Simulation summary

Cu₃Sn (#194), Pt on the Sn site, 1 out of 6
functional: rMS-RPBEl
remark: doubtful: it includes the strain energy of another functional's geometry
ΔE_sub: -0.15 eV

Ag5F6 (C2/m)
functional: HISS
calculated electronic band gap: 0.00 eV

2H-MoSe2 (P63/mmc), Rh substituting for Mo, 1 in 8
functional: r2SCAN+D3(BJ)
cell parameter a: 3.316 angstrom
c-axis lattice parameter: 12.96 angstrom
mean dopant–neighbour distance over the 6 closest atoms: 2.539 angstrom
relative change in volume per atom: 0.534 %

ScRhAu₂ (#123), Lu on the Sc site, 1 out of 8
functional: r2SCAN+SOC
electronic density of states near the Fermi level (within about 0.4 eV): 0.168 states/eV per atom

Cr2Co (I4/mmm), (001) surface, 11.1 Å film
functional: PBEsol
surface energy per unit area: 3.73 J/m^2

TiNiSnS₃ (#11), ultrathin sheet, 2L
functional: r2SCAN+rVV10
calculated electronic band gap: 0.00 eV

FeNiSe₄ (#12), ultrathin sheet, 1 layer thick
functional: rVV10
E_f: -0.11 eV atom⁻¹

YCu4Ga8 (C2/m), neutral Cu vacancy, 26-atom cell
functional: LDA
electronic density of states near the Fermi level (within about 0.4 eV): 0.305 states/eV per atom

Co₂Sn₃ (0001) (#194), film thickness 6.3 Å
functional: optB88-vdW
remark: doubtful: it includes the strain energy of another functional's geometry
surface energy per unit area: 0.80 J/m^2

SrNiCu₂ (#166)
functional: SCAN+rVV10
electronic density of states near the Fermi level (within about 0.2 eV): 0.468 states/eV per atom
Fermi velocity averaged over the Fermi surface: 5.219 10⁵ m/s

Na2BrCl (P4/mmm)
functional: rev-vdW-DF2
calculated electronic band gap: 4.51 eV

CuAl₂Se₄ (101) (#121), film thickness 4.8 Å
functional: SOGGA
surface energy per unit area: 0.43 J/m^2

Zr₃ScCo₈Al₄ (#221)
functional: r²SCAN
C44: 83.78 GPa
max. atomic spin moment m_s: 0.902 μB
energy of mixing ΔE_mix (reference states: ZrCo₂Al and ScCo₂Al, both in space group Pm-3m): -23.55 meV atom⁻¹
isotropic Poisson ratio (VRH): 0.272
longitudinal wave velocity of the polycrystalline aggregate: 6.159 km s⁻¹
transverse wave speed c_T in a polycrystalline solid: 3.449 km s⁻¹

ordered Sr₀.₅Ca₀.₅I₂ (#10), Te on the I site (next to 1 Ca and 2 Sr), 1 out of 16
functional: PBEsol+SOC
remark: doubtful: the moment doesn't fit the electron count, so bands are partly filled on this k-mesh
total spin moment m_s of the cell: 0.724 μB
max. atomic spin moment m_s: 0.267 μB
maximum on-site orbital magnetic moment (absolute value): 0.113 μB

ordered Sn₀.₅Si₁.₅S₃ (#146)
functional: LDA
mean atomic volume: 19.9 A^3/atom

InGa4Sb5 (Imm2), (010) surface, 10.9 Å film
functional: HSE06
electron affinity χ: 3.73 eV

Ti₅GeSb₂ (#15), In on the Ge site, 1 out of 4
functional: MACE-MPA-0 (machine-learned potential)
ΔE_sub: 1.66 eV

Bi₂AsSe (#166), neutral As on the Bi site, supercell size: 28 atoms
functional: BLYP
electronic density of states near the Fermi level (within about 0.4 eV): 0.486 states/eV per atom

AgAl (001) (#11), film thickness 19.9 Å
functional: PBEsol
electron work function: 4.43 eV

ordered InP₀.₄Sb₀.₆ (010) (#71), film thickness 5.8 Å
functional: LDA
electronic density of states near the Fermi level (within about 0.2 eV): 0.656 states/eV per atom

Ba₈Sr₆Ir (0001) (#148), film thickness 14.1 Å
functional: HSE06
electronic density of states near the Fermi level (within about 0.2 eV): 0.959 states/eV per atom

PdNi3 (R-3m), (10-10) surface, 4.4 Å film
functional: r²SCAN
electronic density of states near the Fermi level (within about 0.2 eV): 0.891 states/eV per atom
spin polarization near E_F: -68.26 %
max. atomic spin moment m_s: 1.061 μB

Pt₃Ag₂ (001) (#139), film thickness 10.1 Å
functional: GAM
remark: doubtful: it includes the strain energy of another functional's geometry
surface energy per unit area: 0.71 J/m^2

SbS2 (C2/m)
functional: r2SCAN+D4
remark: doubtful: it includes the strain energy of another functional's geometry
E_f: -0.32 eV atom⁻¹

Sr2Pt2AlGa3Si2 (C2)
functional: PET-OMat-S (machine-learned potential)
bulk modulus B_0: 80 GPa

Mg₄PdBi (#15)
functional: PET-OMat-S (machine-learned potential)
mean atomic volume: 23.4 A^3/atom

L12 PdCu₃ (#221), As on the Cu site, 16.7% As doping
functional: LDA
electronic density of states near the Fermi level (within about 0.4 eV): 0.366 states/eV per atom

ZnSnAsSb (#24)
functional: r²SCAN
mean atomic volume: 28.4 A^3/atom

CaLaNi₄Ge₂ (#187), neutral Ca on the La site, supercell size: 32 atoms
functional: r²SCAN
electronic density of states near the Fermi level (within about 0.4 eV): 0.578 states/eV per atom

Mg₂Au₄Sn (#12), Ag on the Au site (next to 8 Au and 6 Mg), 1 out of 24
functional: r²SCAN
remark: doubtful
electronic density of states near the Fermi level (within about 0.4 eV): 0.286 states/eV per atom

MgTi (101) (#129), film thickness 16.4 Å
functional: PBEsol
surface energy per unit area: 1.44 J/m^2

MgZrSe₂ (#194)
functional: LDA
calculated lowest direct band-gap energy E_dir: 0.775 eV